According to SevenNet-l3i5 (machine-learned potential), AuGaSe2 (I-42m) has a formation energy per atom of -0.4 eV per atom.

At the SevenNet-l3i5+D3(BJ) (machine-learned potential) level, Hg3GeO4 (P1) shows a formation energy per atom of -0.8 eV per atom.

According to rev-vdW-DF2, ordered Ge0.625Sn0.375 (R3m) has a density of states within about 0.2 eV of the Fermi energy of 0.081 states/eV per atom.

At the PBEsol level, PbSnSSe (Pmm2) shows a Hill-averaged shear modulus G_H of 24.56 GPa, a modulus of elasticity (Hill average) of 62.83 GPa, a Poisson's ratio ν_H in the Hill approximation of 0.279, a longitudinal sound velocity v_l (polycrystalline) of 3.424 km/s, a transverse wave speed c_T in a polycrystalline solid of 1.896 km/s and a Debye temperature Θ_D from the average sound velocity of 210.8 K.

At the PET-OMAD-S (machine-learned potential) level, ordered Sr0.5Ca0.5BiBS4 (Cm) (remark: doubtful: it relaxed to a cell whose proportions differ from the given one's by over 8%) shows a B_0 of 21 GPa.

At the AM05 level, TiMo2 (Cmcm) shows a density of states within about 0.2 eV of the Fermi energy of 0.887 states/eV per atom.

At the LAK level, GeSbSe3 (R-3) shows a theoretical minimum direct band gap of 0.546 eV.

At the rVV10 level, GeBi4Te7 (P-3m1) (biaxial ε_∥ = -1%, (0001) plane) shows a minimum optical phonon frequency ω_min at the Γ point (imaginary modes negative) of 14.28 cm-1.